| crystal | symmetry | method | remark | result |
|---|---|---|---|---|
| tetragonal ordered Ge<sub>0.2</sub>Si<sub>0.8</sub> | No. 119 | GFN1-xTB (tight binding) | - | atomic volume 22.4 Å³ per atom |
| Ta3Ag2Au | C2/m | HSE06 | - | calculated VBM–CBM gap 0.00 eV |
| rhombohedral RuAuF<sub>6</sub> | No. 148 | r2SCAN+rVV10 | not the ground state; doubtful: the gap is so narrow that the bands may be inverted | orientationally averaged effective hole mass (harmonic average) 0.731 m0 |
| HHgCl3 | P-1 | HSE06+D3 | - | calculated E<sub>g</sub> (direct) 4.722 eV |